[r2SCAN] La-Mg-Mn-Ni compound La2MgMnNi8 (P-4m2, #115): density = 7.83 g/cm³, cohesive energy = 4.39 eV/atom, states at Fermi level = 0.719 per eV per atom